Calculated properties

Crystal	Case	Functional	Remark	Initial-state part of the Ga 2p shift (relative to the perfect crystal) [eV]	Final-state (screening) part of the Ga 2p shift (relative to the perfect crystal) [eV]
gallium phosphide	vacancy–O defect pair (V_Ga–O_P), charge -2, atom: Ga with 1 O at 1.99 Å and 3 P at 2.38 to 2.40 Å, 2.0 Å from the defect	r2SCAN ΔSCF	such values missed their lab check, which had only other elements; one k-point can split like atoms by about 0.3 eV	-0.27	0.22